Calculations on O_i-O_i in beta-Ga2O3 in #12 (charge -1, spin 1/2, about Ci symmetry, nucleus: Ga with 5 O at 1.84 to 1.98 Å, 1.97 Å from the atom with the most spin, mean of 2 alike) with r2SCAN on HSE06 geometries (remark: this charge is never the stable one; the sign means little, as η is near 1) yield a ⁶⁹Ga quadrupolar coupling constant CQ of 22.1 MHz.
With PBEsol on HSE06 geometries, we obtain for N on Ga's site in wurtzite GaN in P63mc (charge -1, spin 1/2, about Cs symmetry, nucleus: Ga with 4 N at 1.85 to 1.97 Å, 3.65 Å from the atom with the most spin, mean of 2 alike) a ⁶⁹Ga quadrupolar coupling constant CQ of -26.9 MHz and a ∫(ρ↑ − ρ↓) dV over the atom's Voronoi cell of 0.001 electrons.
With PBEsol on HSE06 geometries, we obtain for N on O's site next to N on O's site in InGaZnO4 in P2/m (Ga and Zn ordered in rows, charge +3, spin 1/2, on the O site with 2 Ga and 2 Zn at a mean 1.99 Å and the O site with 1 Ga and 3 In at a mean 2.15 Å, about Cs symmetry, nucleus: Ga with 3 O at 1.80 to 1.83 Å and 1 N at 1.98 Å, 2.47 Å from the atom with the most spin) (remark: the sign means little, as η is near 1) a ⁶⁹Ga quadrupolar coupling constant CQ of 40.3 MHz.